VMgO3 in Cmcm, orthorhombic, (1 1 0) facet, 4.7 Å film by HSE06 → mean NN distance 1.729 Å, geometric slab thickness excluding atomic radii 3.314 Å, shortest nearest-neighbor distance 1.668 Å
Al4GaPt in I4_1/amd, tetragonal, (1 1 0) facet, 10.5 Å film by r²SCAN → mean NN distance 2.525 Å, geometric slab thickness excluding atomic radii 8.901 Å, shortest nearest-neighbor distance 2.456 Å
ordered AlP0.4As0.2Sb0.4 in R3m, rhombohedral, (11-20) facet, 8.2 Å film by HSE06 → mean NN distance 2.440 Å, geometric slab thickness excluding atomic radii 7.306 Å, shortest nearest-neighbor distance 2.315 Å
NiYSiN in P4/nmm, tetragonal, (1 0 0) facet, 3.6 Å film by r²SCAN → mean NN distance 2.002 Å, geometric slab thickness excluding atomic radii 2.285 Å, shortest nearest-neighbor distance 1.794 Å
W3Ti2 in R-3m, rhombohedral, (0001) facet, 9.1 Å film by r²SCAN → mean NN distance 2.620 Å, geometric slab thickness excluding atomic radii 7.914 Å, shortest nearest-neighbor distance 2.572 Å
AgLuTe2 in P-42_1m, tetragonal, (1 0 0) facet, 13.7 Å film by HSE06 → mean NN distance 2.834 Å, geometric slab thickness excluding atomic radii 14.04 Å, shortest nearest-neighbor distance 2.711 Å
K2HgCl4 in C2/m, (010) surface, 4.2 Å film by HSE06 → mean NN distance 2.651 Å, geometric slab thickness excluding atomic radii 3.713 Å, shortest nearest-neighbor distance 2.474 Å
TiAl5 in Cmmm, (010) surface, 12.5 Å film by r²SCAN → mean NN distance 2.760 Å, geometric slab thickness excluding atomic radii 10.27 Å, shortest nearest-neighbor distance 2.760 Å
La6PAs5 in C2/m, monoclinic, (0 1 0) facet, 12.9 Å film by r²SCAN → mean NN distance 2.972 Å, geometric slab thickness excluding atomic radii 10.77 Å, shortest nearest-neighbor distance 2.886 Å
GaAuZr, (11-20) thin film, about 9 Å thick, with Zn for the outermost Au by PBEsol → mean NN distance 2.646 Å, thickness d from the bottommost to the topmost atom 6.707 Å, nearest-neighbour distance from a substitution site to the rest of the slab 2.518 Å
Ru3PtAl4 in R-3m, (11-20) surface, 10.5 Å film by r²SCAN → mean NN distance 2.546 Å, geometric slab thickness excluding atomic radii 8.496 Å, shortest nearest-neighbor distance 2.528 Å
Rh4Pt5Zn in P4/mmm, (110) surface, 3.9 Å film by r²SCAN → mean NN distance 2.590 Å, geometric slab thickness excluding atomic radii 2.775 Å, shortest nearest-neighbor distance 2.546 Å